DFT results

InGa5BSb7 (R3m) by PET-OMat-S+D3(BJ) (machine-learned potential) => polycrystalline shear modulus in the Voigt-Reuss-Hill approximation 26.54 GPa, modulus of elasticity (Hill average) 67.96 GPa, elastic stiffness c11 88.67 GPa, elastic stiffness c12 32.69 GPa, elastic stiffness c13 29.04 GPa, elastic stiffness c33 105.8 GPa
TaNbVN3 (P3) by PET-OMat-S (machine-learned potential) => cell volume per atom 10.9 Å3/atom
BaScAgS2Se (Cmcm), under 3 GPa by PET-OMAD-S (machine-learned potential) => cell volume per atom 21.9 Å3/atom
1T-VSe2, +2% [0001] uniaxial strain, lateral dimensions fixed by r2SCAN+rVV10 => magnetization M 0.36 μB per atom
Ca2AgAl7 (P4mm) by PBEsol => electron-phonon resistivity at 300 K 13.4 μΩ-cm
MgCdAt4 (I41/a) by r2SCAN+D4 => enthalpy of formation -0.99 eV/atom
La3YSc4Sb4 (I4mm) by rSCAN (remark: doubtful: it includes the strain energy of another functional's geometry) => enthalpy of formation -1.01 eV/atom
PbSnSeTe (Amm2), biaxial ε∥ = -1%, (010) plane by HSE06 (remark: doubtful: the k-points may have missed a band edge, or a crossing of bands) => calculated electronic band gap 0.42 eV
HfPdGa (P-6m2) by PET-OMat-S (machine-learned potential) => polycrystalline shear modulus in the Voigt-Reuss-Hill approximation 45.11 GPa, modulus of elasticity (Hill average) 120.8 GPa, elastic stiffness c11 226.2 GPa, elastic stiffness c12 112.0 GPa, elastic stiffness c13 95.26 GPa, elastic stiffness c33 127.5 GPa
Zn5Se3STe (Cm) by r2SCAN => distance from sulfur to the closest atom in its first coordination shell 2.346 Å, distance from sulfur to the furthest atom in its first coordination sphere 2.387 Å
TiMo3S2Se6 (P3m1) by rVV10 => bulk elastic modulus 49 GPa
MgCdO2 (I-42d) by TPSSh => cell volume per atom 14.0 Å3/atom